Simulation summary

At the rVV10 level, Y2GeCl2 [R-3m, #166] (remark: doubtful: the gap is so narrow that the bands may be crossed or inverted) shows a calculated band gap of 0.1 eV.
At the TASK level, AgHgSI(010) surface [P2_12_12_1, #19] (3.8 Å thin film) shows a calculated band gap of 2.9 eV.
At the HSEsol level, ThCr2Si2-type TbFe2Ge2 [I4/mmm] shows a calculated band gap of 0.0 eV.
At the r²SCAN level, the (100) surface of KLiCrO4 [I-4] (5.5 Å film) shows a calculated band gap of 3.4 eV.
At the HSEsol level, the (101) surface of Rb2TeAt6 [I4/m] (13.5 Å film) shows a calculated band gap of 1.8 eV.
According to HSEsol, HgSnS(010) surface [P2_1/m, #11] (9.9 Å thin film) has a calculated band gap of 0.3 eV.
At the HSEsol level, MgZn2Al2(100) surface [I4/mmm, #139] (7.7 Å thin film) shows a calculated band gap of 0.0 eV.
At the HSE12s level, a (100)-oriented surface of trititanium aluminide (Ti3Al) [I4/mmm, #139] (3.9 Å thin film) shows a calculated band gap of 0.0 eV. Measurements on bulk Ti3Al (P63/mmc) find a band gap of 0 eV (metallic, no gap).
According to HSE, RbInPo(001) surface [Cmcm, #63] (11.0 Å thin film) has a calculated band gap of 0.9 eV.
At the GGA-PBEsol level, a thin film exposing the (110) face of dimanganese arsenide (Mn2As) (approximately 8 Å thick) (remark: doubtful) shows a calculated band gap of 0.0 eV.
At the HISS level, the (100) surface of Y2Sc2AlN5 [C2/m] (14.1 Å film) shows a calculated band gap of 0.4 eV.
According to r2SCAN+D3(BJ), HfZr2NbS8 [C2/m, #12] has a calculated band gap of 0.0 eV.
According to vdW-DF, Sr4CaO5(110) surface [I4/m, #87] (5.6 Å thin film) has a calculated band gap of 2.2 eV.
At the HISS level, RhCoZnSn [F-43m, #216] shows a calculated band gap of 0.0 eV.
According to HSE, a thin film exposing the (100) face of Ag5Al3 (film thickness ca. 9 Å, Miller indices {103} in the underlying tetragonal lattice, Pd substitution at the outermost Ag positions) has a calculated band gap of 0.0 eV.
At the HSEsol level, InGa2As2Sb [P1] shows a calculated band gap of 0.7 eV.
According to HSE, Cs3PSe2S [Cm] has a calculated band gap of 3.0 eV.
At the HSE level, La2NTe [P4/nmm, #129] shows a calculated band gap of 0.0 eV.
At the HSE level, Ca2MoN3(100) surface [P-1, #2] (9.8 Å thin film) shows a calculated band gap of 1.4 eV.
According to HSE, Mg6InBi5(010) surface [P-1, #2] (19.6 Å thin film) has a calculated band gap of 0.0 eV.
According to HSE, a (111) film of Ag3ZnIn8 (about 11 Å thick, with Sn for the outermost In) has a calculated band gap of 0.0 eV.
According to N12-SX, TiHfPt2Se8 [P2/m, #10] has a calculated band gap of 0.6 eV.
At the LDA level, VZnGa2 [I-4m2] shows a calculated band gap of 0.0 eV.
According to r2SCAN+SOC, TaMo(110) surface [Pmmm, #47] (11.7 Å thin film) has a calculated band gap of 0.0 eV.